Calculated properties

Within r2SCAN+rVV10, Ba₂AgBi (Cmcm) is found to have a total magnetic moment per atom of 0.00 μ_B/atom.